{"formula": "quartz (silica)", "sg": "P3221, No. 154", "case": "lithium at an interstitial site, atoms exchanged with reservoirs of the pure elements", "xc": "rev-vdW-DF2 with HSE06 band edges", "remark": "a lower state may be missing; not checked against measurements", "energy of defect formation with the Fermi level at the gap centre [eV]": -1.86, "stable charge state q at midgap E_F [e]": 1}
{"formula": "H_i in a-InGaZnO4", "case": "charge state -1, H bonded to Zn (1.63 Å) and Ga (1.90 Å), closest O 2.46 Å away from H", "xc": "r2SCAN meta-GGA", "remark": "a learned potential made the glass; this method's wavenumbers just missed their lab check", "maximum harmonic vibrational wavenumber of H [1/cm]": 1528, "Bader charge on H [e]": -0.45}